DFT results

At the RPBE on r²SCAN geometries level, Rh solute in elemental silver in Fm-3m (remark: the same calculation in r2SCAN missed its lab check on differences between solutes) shows a Q_vac (equilibrium, from the most stable site) of 1.84 eV.
At the optB86b-vdW on r²SCAN geometries level, Bi solute in niobium metal in Im-3m (remark: the same calculation in r2SCAN missed its lab check on differences between solutes) shows a Q_vac (equilibrium, from the most stable site) of 3.16 eV.